DFT results

Compound; Method; Remark; Result
single K adatom on free-standing monolayer h-BN with a six-atom ring vacancy; HSE06+rVV10 on r²SCAN+rVV10 geometries; "not checked against measurements; the saddle is unconfirmed; leaving the opening costs more"; barrier to pass through the sheet from where it lands 0.00 eV
one Ru atom on a free-standing GaS monolayer missing one S atom from its upper face; HSE06+rVV10 on r²SCAN+rVV10 geometries; "not checked against measurements; a trap on the path costs more to leave; from below, a trap on the path costs more to leave; the highest hop lies on one face, not in the crossing; leaving the opening costs more"; "barrier to pass through the sheet from where it lands (from above) 2.89 eV; barrier to pass through the sheet from where it lands (from below) 0.05 eV"